First-principles data

AgS in Cmce, No. 64; HSEsol; mean atomic volume 20.9 Å³/atom
AuAgO2 in I41/amd, No. 141; r²SCAN+rVV10; heat of formation -0.06 eV/atom
RhLiH3 in P63/mmc, No. 194; r²SCAN; theoretical electronic band gap 0.00 eV
CoNiBe2 in P4/mmm; r²SCAN; G 136.3 GPa; tensile modulus 335 GPa
Nb5Te4 in I4/m; PBE; net spin moment 0.00 μB/atom
V3ZrBa4O12 in P4mm, No. 99; r²SCAN; mean atomic volume 13.2 Å³/atom
η-Fe3W3C; r²SCAN; heat of formation 0.04 eV/atom
Rb2BaCrI6 in P21; r²SCAN+rVV10; net spin moment 0.00 μB/atom
Sr2Ta2O7 in Cmc21; r²SCAN; heat of formation -3.33 eV/atom
CuCsF4 in I4/mcm, No. 140; r²SCAN; theoretical minimum direct band gap 2.09 eV
TlRbGeTe4 in I-4, No. 82; r²SCAN+rVV10; D_calc 5.36 g/cc; energy of cohesion 2.83 eV/atom
CaNiF5 in Immm; r²SCAN+U; heat of formation -2.86 eV/atom
Zr3N3TeF in Cmcm, No. 63; r²SCAN; D_calc 5.94 g/cc; ΔE vs. competing phases 44 meV per atom; energy of cohesion 6.38 eV/atom
AuKTe in Pmma, No. 51; HSE06; theoretical minimum direct band gap 2.17 eV
LiAu2CrF6 in Fm-3m; r²SCAN+U (remark: the magnetic order is undecided); highest magnetic moment on any atom 2.40 μB; magnetization 0.00 T; energy of the lowest non-ferromagnetic order relative to the ferromagnetic state 0.0 meV per magnetic atom
SnZnTl2Te4 in I-42m, No. 121; r²SCAN+rVV10; D_calc 7.26 g/cc; ΔE vs. competing phases -3 meV per atom; energy of cohesion 2.86 eV/atom